Compound, Space group, System, Method, Remark, Result
otherwise H-passivated (110) surface of Ge, -, "band of the Ge-H stretch of GeH bonded to three Ge (2 modes per cell) beside the reacting site before the step Si2H6(g) → Si2H5* + H* (at two bonded surface atoms (bare Ge and bare Ge)), 1.4 nm² cell", r2SCAN+rVV10, not checked against measurements, absolute IR intensity A per cell (E-field perpendicular to the surface) 36 km/mol
bare Si(001)-2×1 surface, -, "reaction C (second layer) + Si (top layer) → C (top layer) + Si (second layer) (direct exchange between the top two layers; the two bonded atoms swap places directly, with no adatom or vacancy to help), 2.36 nm² cell", HSE06-D3(BJ)//r2SCAN+rVV10, not checked against measurements; a bare dimer is flat rather than buckled in some state; the reference surface relaxed to a lower form, "reaction energy (ΔE_rxn) -0.45 eV; energy of reaction to the product, lowest-energy site found -0.59 eV"
amorphous oxide of In and Zn in the atomic ratio 1:1, -, "H atom (neighbours Zn at 1.54 Å (which has 3 O), In at 1.92 Å (4 O); nearest O at 2.29 and 2.55 Å) at an O vacancy with one H 3.6 Å away (charge -1; as H on metal; the missing O was bonded to 1 In and 3 Zn; the metals nearest to the vacant site are In at 2.0 Å, Zn at 2.1 Å, In at 2.4 Å, In at 2.6 Å and Zn at 3.1 Å)", HSE06 on r2SCAN geometries, "such values missed their lab check, which had only other elements; a learned potential made the glass; it may ionize in a larger cell; metals trap two of the electrons, and in HSE06 such forms are almost never as stable as charge +1", ²H C_Q 0.072 MHz; EFG asymmetry parameter η 0.48
the reaction CH2CHCHC* → CHCHCHC* + H* on Ir(100), -, -, RPBE//rev-vdW-DF2, not checked against measurements, "surface reaction energy ΔE, each adsorbate in its own cell -0.34 eV"
"heterobilayer of HfSSe over HfSe2, stacked AbC BaC, with atomic planes Se, Hf, S from the bottom up in the upper layer", -, "sites lettered from the bottom, anions in capitals, strained to a common lattice", rev-vdW-DF2, not checked against measurements, dipole potential step (upper vacuum relative to lower vacuum) -48.8 mV; frequency of the shearing vibration between rigid layers 12.2 cm-1; rigid-layer LBM frequency 28.0 cm-1
gas-phase ion-pair formation e⁻ + CrO2(NEtMe)2 → CrO2(NEtMe)⁻ + NEtMe⁺ (rearranged) + e⁻, -, -, r2SCAN-D4//ωB97X-D3(BJ), not checked against measurements; the double hybrid and the other functionals disagree, minimum energy thermochemically required for the reaction at 0 K 6.26 eV
HfF4(100), -, "reaction Hf(OiPr)2* + F* + iPrOH(g) → Hf(OiPr)3* + HF(g) at a top Hf atom (originally bonded to 6 F), 1.52 nm² cell", rev-vdW-DF2//r2SCAN+rVV10, not checked against measurements; a state may be metastable, ΔE_uptake of the ligand 0.75 eV
clean anatase-TiO2(101) slab, -, "F atom (bonded to Xe, and to Ti of the surface) of intact adsorbed XeF2, coverage 0.86 per nm²", r2SCAN on r2SCAN+rVV10 geometries, "at best metastable, as a reacted form is lower; less sure, as electrons probably drifted into a level that the hole pulls down", "QTAIM charge of F in the presence of the core hole, including the hole's charge -0.01 e; change in adsorbate Bader electron population from the ground state to the core-hole state (overestimates electron transfer) 0.16"
monoclinic HfO2, -, "C(O)–La(Hf) center, charge +2, spin 1/2, on the O site with 3 Hf at a mean 2.08 Å, about C1 symmetry, nucleus: Hf with 7 O at 2.02 to 2.27 Å, 3.21 Å from the atom with the most spin", DD-PBE0 on HSE06 geometries, -, N↑ − N↓ in the atom's Voronoi cell 0.014 electrons
beta-Si3N4, -, "Hf(Si)–V(N) center, in its lowest form at each charge", r²SCAN, not checked against measurements, "lowest principal elastic dipole moment at charge +1 and E_F = E_v (positive sign: defect expands the lattice) 2.3 eV; second-largest principal value of the elastic dipole tensor P_ij at q = +1 with the Fermi level at the valence band edge (positive sign for expansion) 9.2 eV; largest elastic dipole eigenvalue at charge +1, Fermi energy at the valence-band maximum (positive if the lattice expands) 13.7 eV"
ferroelectric LiNbO3, R3c, Ir on Nb's site, HSE06, "spin-orbit coupling matters here, and is left out; less sure for a partly filled d or f shell; the host's gap is unsure", double donor level (+/2+) above E_v 1.08 eV; double donor level (+/2+) below E_c 4.05 eV; donor level (0/+) above E_v 2.29 eV; donor ionization energy (0/+) 2.84 eV; acceptor ionization energy (-/0) 2.64 eV; acceptor level (-/0) below E_c 2.49 eV
H-covered Si(001)-2×1 with rebonded SB steps, -, "reaction SiH3(g) + H* → SiH4(g) (abstraction by a radical) at a surface Si atom that is rebonded to a step, 4.73 nm² cell", HSE06-D3(BJ)//r2SCAN+rVV10 with a CCSD(T) cluster correction, r2SCAN+rVV10 missed its lab check on barriers; a barrierless path may exist, transition state energy with respect to the isolated reactants -0.04 eV; activation energy of the reverse reaction starting from the adsorbed products 0.78 eV